Simulation summary

Crystal & Symmetry & System & Functional & Remark & Result \\
\hline
diindium trioxide (In₂O₃) & Pbcn & vacancy on the oxygen sublattice, 4c position, (x, y, z) = (0, 0.96, 0.25) & DD-RSH-CAM & further charges may be stable & charge-state transition level (2+/+) referenced to the VBM 3.31 eV; charge-state transition level (2+/+) under the CBM 0.06 eV; charge-state transition level (+/0) referenced to the VBM 3.35 eV; charge-state transition level (+/0) under the CBM 0.01 eV \\
4H-germanium & P6₃/mmc & substitutional arsenic atom, Wyckoff position 4f (1/3, 2/3, 0.16), most favorable growth conditions for the defect & r2SCAN with HSE06 band edges & - & defect formation energy at mid-gap 0.58 eV \\
X2-Lu2SiO5 & C2/c & self-trapped electron & r2SCAN & no self-trapped carrier was found & polaron stabilization energy 0.00 eV \\
CsHg5Cl11 & C2/m & - & r2SCAN+rVV10 & - & electron affinity of the monolayer 3.97 eV; out-of-plane distance between a layer's outermost nuclei 6.32 angstrom; bulk layer spacing d 6.99 angstrom; shortest interlayer contact distance d_min 3.10 angstrom \\
1T-vanadium(IV) sulfide(101̄2) surface & - & S termination above V & r2SCAN+rVV10 & - & work function Φ 6.0 eV \\
BaSbO₂Cl & Cmcm & substitutional nitrogen on the oxygen site & DD-RSH-CAM & further charges may be stable & charge-state transition level (0/−) referenced to the VBM 2.08 eV; charge-state transition level (0/−) under the CBM 3.00 eV \\
ZnSc₂S₄ & Fd3̄m & substitutional vanadium on the zinc site, growth conditions giving the lowest defect formation energy & r2SCAN with HSE06 band edges & further charges may be stable & defect formation energy at mid-gap 0.29 eV \\
CaMg2As2 & P-3m1 & As vacancy, in the growth that favours it most & r2SCAN with HSE06 band edges & further charges may be stable & defect formation energy at mid-gap 1.23 eV \\